When the gas-phase ion-pair formation e⁻ + CoCl2(SMe2) → CoCl2⁻ + Me2S⁺ + e⁻ is calculated with ωB97M-V//ωB97X-D3(BJ) (remark: not checked against measurements), the Eth (thermochemical, 0 K) is 7.01 eV.

When hydrogen at an interstitial site next to a boron-on-silicon substitution in α-quartz silicon dioxide in P3₂21, #154 (charge -1, spin 1/2, about C1 symmetry, nucleus: B with 4 O at 1.46 to 1.47 Å, part of the defect, 2.69 Å from the atom with the most spin) is calculated with PBEsol on HSE06 geometries (remark: this charge is never the stable one), the isotropic hyperfine parameter a for ¹¹B is -0.74 MHz, the axial part b of the boron-11 hyperfine tensor (where A∥ = a + 2b) is 1.07 MHz, the e²qQ/h for ¹¹B is 0.14 MHz and the spin density integrated over the atom's Voronoi cell is 0.001 electrons.

We ran CCSD(T)//ωB97X-D3(BJ) on the gas-phase dissociative ionization e⁻ + Si(O)MeF → Si(O)Me + F⁺ + 2 e⁻ (remark: not checked against measurements) and found that its Eth (thermochemical, 0 K) is 23.77 eV.

When one N2 molecule in amorphous Si₄O₅N₂ network is calculated with transition-state theory on r2SCAN on r2SCAN+rVV10 geometries (remark: not checked against measurements; a learned potential made the glass; uncertain by an order of magnitude or more; a real film may be far more permeable), the log10 P (P in mol m⁻¹ s⁻¹ Pa⁻¹, dilute gas, 25 °C, median of 5 cells) is -50.3, the log10 P (P in mol m⁻¹ s⁻¹ Pa⁻¹, dilute gas, 200 °C, median of 5 cells) is -37.3, the log10 P (P in mol m⁻¹ s⁻¹ Pa⁻¹, dilute gas, 400 °C, median of 5 cells) is -30.7 and the log10 P (P in mol m⁻¹ s⁻¹ Pa⁻¹, dilute gas, 900 °C, median of 5 cells) is -23.8.